DFT results

## amorphous InGaZnO₄ generated with a cooling rate of 3 K/ps, O atom (bonded to 1 In and 2 Ga; to 1 In, 2 Ga and 1 Zn without the defect; 2.42 Å from the defect) at an O vacancy (charge 0; the missing O was bonded to 1 In and 2 Ga; nearest metals Ga at 1.7 Å, In at 1.9 Å, Ga at 2.4 Å, In at 3.3 Å and Ga at 3.4 Å)
DFT (r2SCAN) results
remark: such values missed their lab check; a learned potential made the glass
quadrupole coupling C_Q of ¹⁷O: 3.90 MHz
field-gradient asymmetry η: 0.61